Compound  Space group  System  Method  Remark  Volume [A^3/atom]
CoPd2  C2/m  no spin  PBEsol  -  13.2
HgGeTeO6  P312  -  SevenNet-l3i5 (machine-learned potential)  -  13.0
Pt2NiGe3  #160  -  HSE06  -  16.8
WS3 (tungsten trisulfide)  #221  -0.5% uniaxial strain along [111]  r2SCAN  doubtful: the k-mesh, or the interpolation on it, may be too coarse  25.4
C8H12Se4  #2  -  rVV10  -  12.0
IrGa4Al  I4/mcm  -3.6% biaxial strain in the (001) plane  PBEsol  -  15.7
Ag9NTe3  #221  -  PET-MAD-S 1.6 (machine-learned potential)  -  21.2
Fe2Co5Ni  #139  -3% uniaxial strain along [001]  PET-OMat-S (machine-learned potential)  -  11.0